At the r2SCAN+rVV10 level, CaRuFeSi2 (space group I-4m2) (remark: doubtful: the cells may be in different spin or electronic states, so their differences needn't come from the stated change) shows an electronic DOS in a window of about ±0.4 eV centered on the Fermi energy of 0.680 states/eV per atom.

At the r2SCAN meta-GGA level, the (101) surface plane of AlIn<sub>4</sub>Ti<sub>5</sub> (space group P4/mmm) (d<sub>slab</sub> = 8.7 Å) shows a mean nearest-neighbour (NN) spacing of 2.789 Å, a geometric slab thickness excluding atomic radii of 7.872 Å and a minimum interatomic distance of 2.578 Å.

At the GGA-PBEsol level, Hg substituting for Cu in CuHf2Bi3 (space group P-4m2) (1 in 4) shows a substitution energy of -0.30 eV.

At the DFT-LDA level, K<sub>Y</sub> in AlB2-type YB<sub>2</sub> (space group P6/mmm) (1/8 substitution) shows an electronic DOS in a window of about ±0.4 eV centered on the Fermi energy of 0.380 states/eV per atom.

According to HSE06 hybrid DFT, the (101) surface plane of Mo<sub>5</sub>W<sub>4</sub>Nb (space group P4/mmm) (d<sub>slab</sub> = 9.3 Å) has a work function Φ of 3.78 eV.

At the r2SCAN meta-GGA level, the (110) surface plane of Fe<sub>3</sub>MnHf<sub>4</sub> (space group P4/mmm) (d<sub>slab</sub> = 4.4 Å) shows an electronic DOS in a window of about ±0.2 eV centered on the Fermi energy of 1.085 states/eV per atom, a degree of spin polarisation around E<sub>F</sub> of -45.23 % and a maximum local spin moment of 3.311 μB.

At the HSE06 hybrid DFT level, Zn substituting for Hg in MgCdHg2Te4 (space group I-42m) (1 in 8) (remark: doubtful: it includes the strain energy of another functional's geometry) shows a substitution energy of -0.62 eV.

At the HSE06 hybrid DFT level, Sn<sub>Zr</sub> (site 1 of 2) in NbTi<sub>3</sub>Zr<sub>2</sub>N<sub>6</sub> (space group P3m1) (1/8 substitution) shows a substitution energy of 6.67 eV.